Computed values

Crystal & Symmetry & Functional & Remark & Result \\
\hline
Co2 Fe1 Ga3 & No. 123 & PET-OMat-S (machine-learned potential) & - & C44 102.5 GPa; ν$_{H}$ 0.315; longitudinal sound speed in the polycrystalline material 5.553 km s⁻¹; transverse elastic wave velocity in the polycrystal 2.884 km s⁻¹; elastic Debye temperature θ$_{D}$ 419.7 K \\
C6 Cr1 Nb2 Ta3 & No. 156 & PBEsol+SOC & - & N(E) within ~0.4 eV of E$_{F}$ 0.401 states/eV per atom; maximum spin magnetic moment on a single atom 1.721 Bohr magnetons; largest absolute orbital contribution to an atom's magnetic moment 0.003 Bohr magnetons \\
Pd3 Pt3 V2 & No. 47 & DFT-r2SCAN & - & magnetization M 0.26 Bohr magnetons per atom \\
Ge4 Po1 S1 Te2 & No. 42 & DFT-r2SCAN & - & calculated direct band gap 0.311 eV \\
Cu2 O4 Sn1 Zn1 & No. 1 & DFT-HSE06 & - & calculated VBM–CBM gap 1.74 eV \\
Cu1 Sn2 V1 & No. 123 & LDA (VWN) & not the ground state; doubtful & calculated VBM–CBM gap 0.00 eV \\
L12 ZrIr$_{3}$ & - & HSE03 & - & N(E) within ~0.2 eV of E$_{F}$ 0.483 states/eV per atom; Fermi-surface average of v$_{F}$ 6.545 10⁵ m/s \\
In3GaAl2Sb6 & Pm & DFT-HSE06 & - & calculated VBM–CBM gap 0.79 eV \\